1. trigonal Al₃Ni₂ (space group P3̄m1), Fᵢ defect, one host Ni atom pushed out of its lattice position: RPBE (remark: not checked against measurements; a lower pair with a displaced host atom isn't counted) E_f − E_f,min for F sites, Ni-rich limit bounded by zero native defect formation energy 0.00 eV, E_f − E_f,min for F sites, Al-rich limit bounded by zero native defect formation energy 0.64 eV, formation energy above that of the most favorable F site, for chemical potentials at the middle of their allowed range 0.20 eV